Computed values

GaN (P63mc), ordered alloy with Sc on 1 of 4 Ga sites, wurtzite structure, neutral Ga3ScN4 cell of symmetry P3m1, Sc fills whole (0001) planes, in shear on (10-10) along [-12-10], other stresses relaxed by r2SCAN meta-GGA (remark: a metastable form, as the cell has a lower one with no load; on a k-mesh that may miss the band edges) => theoretical band gap (from the highest filled to the lowest empty level, so zero if the guest adds carriers, at 0% shear strain) 2.52 eV, theoretical band gap (from the highest filled to the lowest empty level, so zero if the guest adds carriers, at 1.4% shear strain) 2.48 eV, theoretical band gap (from the highest filled to the lowest empty level, so zero if the guest adds carriers, at 3.5% shear strain) 2.42 eV, theoretical band gap (from the highest filled to the lowest empty level, so zero if the guest adds carriers, at 7% shear strain) 2.29 eV, theoretical band gap (from the highest filled to the lowest empty level, so zero if the guest adds carriers, at 10.5% shear strain) 2.16 eV, theoretical band gap (from the highest filled to the lowest empty level, so zero if the guest adds carriers, at 14% shear strain) 2.04 eV